DFT results

formula	system	functional	remark	isotropic ²⁹Si hyperfine coupling a [MHz]	axial ²⁹Si hyperfine coupling b (A∥ = a + 2b) [MHz]
silicon	point defect Zr_i, charge 0, spin 1, about C3v symmetry, nucleus: Si with 4 Si at 2.33 to 2.49 Å and 1 Zr at 2.82 Å, 2.82 Å from the atom with the most spin, mean of 3 alike	r2SCAN on HSE06 geometries	the ground state is unsure; not fully relaxed; the isotropic part lacks core polarization	0.71	-2.34